First-principles data

scalar-relativistic LDA predicts that an isolated pair of neutral Si and Mn atoms (lowest electronic state found, relative to the separate atoms) (remark: not checked against measurements) has an interaction energy (1.6 Å apart) of 0.519 eV, an interaction energy (1.8 Å apart) of -2.183 eV and an interaction energy (2 Å apart) of -3.126 eV.